* Se (P3$_2$21, no. 154): r2SCAN+rVV10 (remark: has imaginary modes; without LO-TO splitting) highest optical phonon frequency at Γ 276 cm-1 [experimental value: Se (trigonal selenium, P3121): highest zone-centre phonon 237 cm⁻¹ (single crystal, A1, Raman)]
* Cu3 O4 Si1 (I$\bar{4}$2m, no. 121): r2SCAN (remark: has imaginary modes; without LO-TO splitting) highest optical phonon frequency at Γ 863 cm-1
* CaAgAs (Pnma): r2SCAN (remark: without LO-TO splitting) highest optical phonon frequency at Γ 231 cm-1
* CaFe3O(PO4)3 (P21/m): r2SCAN+U (remark: without LO-TO splitting) highest optical phonon frequency at Γ 1187 cm-1
* CdZn2Se3 (Cc): r2SCAN+rVV10 (remark: without LO-TO splitting) highest optical phonon frequency at Γ 225 cm-1
* Y2MnGe4O12 (Cmme): r2SCAN+U (remark: without LO-TO splitting) highest optical phonon frequency at Γ 844 cm-1
* N14 P8 Sr1 (Cmcm, no. 63): r2SCAN (remark: without LO-TO splitting) highest optical phonon frequency at Γ 1580 cm-1
* Mg1 Mn1 O6 Ti2 (R3, no. 146): r2SCAN+U (remark: without LO-TO splitting) highest optical phonon frequency at Γ 699 cm-1
* Ni2HfSnO6 (R3): r2SCAN+U (remark: without LO-TO splitting) highest optical phonon frequency at Γ 725 cm-1
* Ba1 Ca6 O17 V4 (R$\bar{3}$m, no. 166): r2SCAN (remark: without LO-TO splitting) highest optical phonon frequency at Γ 919 cm-1
* Mo1 Nb1 O4 (Cmmm, no. 65): r2SCAN+U (remark: has imaginary modes; without LO-TO splitting) highest optical phonon frequency at Γ 772 cm-1
* Mn1 P1 Ta1 (Pnma, no. 62): r2SCAN (remark: without LO-TO splitting) highest optical phonon frequency at Γ 409 cm-1
* GaRhSe3 (Pnma): r2SCAN+rVV10 (remark: without LO-TO splitting) highest optical phonon frequency at Γ 291 cm-1
* Mn5 O13 Sr5 (P4/m, no. 83): r2SCAN+U (remark: without LO-TO splitting) highest optical phonon frequency at Γ 685 cm-1
* Ca1 La3 O12 Ti4 (Pm, no. 6): PBEsol+U (remark: without LO-TO splitting) highest optical phonon frequency at Γ 698 cm-1
* Na5 O5 V1 (Pbcm, no. 57): r2SCAN (remark: without LO-TO splitting) highest optical phonon frequency at Γ 897 cm-1